compound; symmetry; case; theory; remark; bulk elastic modulus [GPa]
Ta-W-Mo compound Ta2W3Mo2; R-3m, no. 166; -; DFT (r2SCAN); -; 274
Y6Cu4AgAu; I4/mmm; -; MACE-MPA-0 (machine-learned potential); -; 71
Sr-Mn-Sn compound SrMnSn3; Pm-3m, no. 221; on the lattice of SrMnGa3; DFT (r2SCAN); -; 134
Ag-Au-Mn compound Ag4Au5Mn; P2/m, no. 10; -; PET-OMat-S (machine-learned potential); not the ground state; 107
potassium barium arsenide (KBaAs); F-43m, no. 216; on the lattice of KBaSb; DFT (PBEsol); -; 12
Fe4CoMn3; P4/mmm; -; PET-OMat-S (machine-learned potential); -; 102
HfTi3SiC2; Cmcm, no. 63; -; DFT (PBEsol); -; 189
ZrTi2V6; C2/m; -; PET-OMat-S (machine-learned potential); -; 124
Au-Cu-Sn compound Au2CuSn4; C2/m, no. 12; -; PET-OMAD-S (machine-learned potential); -; 72
LuLiSn2; P4/nmm; -; DFT (r2SCAN); -; 53
EuAgTeF; P4/nmm, no. 129; -; DFT (PBEsol); -; 56
RuZn4Cd2; I4/mmm; -; DFT (PBEsol); -; 108
Nb-Co-Pt compound NbCo2Pt; P4/mmm, no. 123; on the lattice of VCo2Pt; DFT (r2SCAN); -; 322
Fe-Pt-Ni compound FePtNi2; P4/mmm, no. 123; -; EAM (force field); -; 192
SrBi2S4; R-3m; on the lattice of CaBi2S4; r²SCAN+D3(BJ); -; 53
Mn4NbPtC2; Immm; -; MACE-MPA-0 (machine-learned potential); -; 191